compound & space group & method & remark & onset of direct absorption at 1 per μm [eV] & theoretical onset above band gap [eV] & onset of direct absorption at 10 per μm [eV] & direct absorption at 589 nm [per μm] & efficiency of an ideal solar cell 0.5 μm thick by direct absorption [%] \\
\hline
Cs4ZnH6 & Cm & r2SCAN+rVV10 shifted to the HSE06 gap & - & 3.91 & 0.08 & 4.27 & 0.00 & 0.1 \\
BaZn2(AsO4)2 & P2_1/c & r2SCAN shifted to the HSE06 gap & - & 5.52 & 0.32 & 6.07 & 0.00 & 0.0 \\
Na2MoO2F4 & P2_1/c & r2SCAN shifted to the HSE06 gap & - & 5.38 & 0.12 & 6.30 & 0.00 & 0.0 \\
Pr(ClO3)3·2H2O & P2_12_12_1 & r2SCAN+rVV10 shifted to the HSE06 gap & 4f levels left out & 7.01 & 0.04 & 7.32 & 0.00 & 0.0 \\
RbMgPuBr6 & P-31c & r2SCAN+rVV10 shifted to the HSE06 gap & - & 5.38 & 1.98 & 5.93 & 0.00 & 0.2 \\
Cs2KTl3Br6 & C2/m & r2SCAN+rVV10 shifted to the HSE06 gap & - & 4.36 & 0.21 & 4.77 & 0.00 & 0.0 \\
NH4Ni(HCO2)Cl2 & C2/c & r2SCAN+U+rVV10 shifted to the HSE06 gap & - & 5.22 & 0.88 & 5.44 & 0.00 & 0.0 \\
ordered Sr0.5Ca0.5SnBr4 & P2/m & r2SCAN+rVV10 shifted to the HSE06 gap & - & 3.71 & 0.46 & 4.04 & 0.00 & 0.5 \\
NaNpCl5 & C2/c & r2SCAN+rVV10 shifted to the HSE06 gap & - & 3.50 & 0.26 & 4.55 & 0.00 & 1.3 \\
BaRh(SO4)2 & P-1 & r2SCAN shifted to the HSE06 gap & - & 3.75 & 0.21 & 6.09 & 0.00 & 0.4 \\
C12H6CdF2N2O4 & C2/c & r2SCAN+rVV10 shifted to the HSE06 gap & - & 4.87 & 0.22 & 5.13 & 0.00 & 0.0 \\
C30H40S2 & P-1 & r2SCAN+rVV10 shifted to the HSE06 gap & - & 3.65 & 0.18 & 3.65 & 0.00 & 0.7 \\
C11H14O4 & P2_1 & r2SCAN+rVV10 shifted to the HSE06 gap & - & 5.40 & 0.05 & 5.49 & 0.00 & 0.0 \\
SnReO4Cl & Pmn2_1 & r2SCAN+rVV10 shifted to the HSE06 gap & - & 3.61 & 0.00 & 3.66 & 0.00 & 0.8 \\
YbWN3 & C2/c & r2SCAN shifted to the HSE06 gap & - & 2.92 & 0.08 & 3.02 & 0.00 & 5.4 \\
PdC10N2H8Cl4 & P-1 & r2SCAN+rVV10 shifted to the HSE06 gap & - & 4.09 & 0.50 & 4.77 & 0.00 & 0.2 \\